First-principles data

crystal, symmetry, functional, plasma frequency ωp [eV], rms Fermi velocity ⟨v_F²⟩^(1/2) [×10⁵ m/s], product of electrical resistivity ρ and carrier mean free path λ [×10⁻¹⁶ Ω m²], lowest plasma frequency ωp [eV], maximum Drude plasma frequency [eV], figure of merit ρλ along the optimal transport axis [×10⁻¹⁶ Ω m²]
Al₃PdSc₄, P4/mmm, DFT (r2SCAN), 3.25, 4.57, 22.0, 2.35, 3.62, 18.2